Simulation summary

Task: estimate the LDA on r²SCAN+rVV10 geometries result for an unsupported (101) nanosheet comprising 6 cationic layers of t-Hf0.5Zr0.5O2 (P42/nmc) (indexed on a 3.6 × 3.6 × 5.2 Å cell, Hf and Zr in alternate planes, with 2 H2O taken up on each face, doped with 1 Sr for Hf and 1 O vacancy per 45 Å² cell, dopants in the second cation layer at the face with the higher vacuum level before doping) (remark: not checked against measurements; includes a lasting rearrangement of the host; sensitive to the arrangement of H).
Answer: change on doping in the vacuum-level step (face with the higher vacuum level before doping minus face with the lower vacuum level before doping) -1.37 eV

Q: What does PBEsol on r²SCAN+rVV10 geometries give for a free-standing (111) film of 6 cation layers cut from polar orthorhombic (Pca21) Hf0.5Zr0.5O2 (polar axis c, Hf and Zr in alternate planes, with 1 × (OH⁻ added on the positive face and H⁺ added on the negative face), doped with 1 Ti for Hf per 45 Å² cell, dopants in the outermost cation layer at the polarization's negative face) (remark: not checked against measurements; sensitive to the arrangement of H)?
A: The change on doping in the vacuum-level step (polarization's positive face minus polarization's negative face) is -0.11 eV.

Task: estimate the PBEsol on r²SCAN+rVV10 geometries result for a substrate-free Hf0.5Zr0.5O2 film with a thickness of 6 cation layers, cut parallel to the (001) plane of the polar Pca21 crystal (polar axis c, Hf and Zr in alternate planes, 1×2 cell, with 2 × (OH⁻ added on the positive face and H⁺ added on the negative face), doped with 2 Lu for Hf and 1 O vacancy per 53 Å² cell, dopants in the middle layers) (remark: not checked against measurements; includes a rearrangement of a face; sensitive to the arrangement of H; its sign can depend on which middle layer the dopants took).
Answer: change on doping in the vacuum-level step (polarization's positive face minus polarization's negative face) -1.15 eV

Task: estimate the PBEsol on r²SCAN+rVV10 geometries result for a free-standing (001) film of 6 cation layers cut from polar orthorhombic (Pca21) Hf0.5Zr0.5O2 (polar axis c, Hf and Zr in alternate planes, 1×2 cell, with 2 × (OH⁻ added on the positive face and H⁺ added on the negative face), doped with 1 La for Hf and 1 F for O per 53 Å² cell, dopants in the outermost cation layer at the polarization's positive face) (remark: not checked against measurements; sensitive to the arrangement of H).
Answer: change on doping in the vacuum-level step (polarization's positive face minus polarization's negative face) 0.11 eV

Task: estimate the r²SCAN+rVV10 result for a substrate-free ZrO2 film with a thickness of 6 cation layers, cut parallel to the (111) plane of the polar Pca21 crystal (polar axis c, 1×2 cell, with 2 × (OH⁻ added on the positive face and H⁺ added on the negative face), doped with 1 Si for Zr per 92 Å² cell, dopants in the middle layers) (remark: not checked against measurements; sensitive to the arrangement of H; its sign can depend on which middle layer the dopants took).
Answer: change on doping in the vacuum-level step (polarization's positive face minus polarization's negative face) -0.40 eV

Task: estimate the r²SCAN on r²SCAN+rVV10 geometries result for an unsupported (-111) nanosheet comprising 6 cationic layers of m-ZrO2 (P21/c) (with 2 H2O taken up on each face, doped with 1 Al for Zr and 1 interstitial H per 44 Å² cell, dopants in the outermost cation layer) (remark: not checked against measurements; sensitive to the arrangement of H).
Answer: change on doping in the vacuum-level step (face near the dopants minus far face) -0.45 eV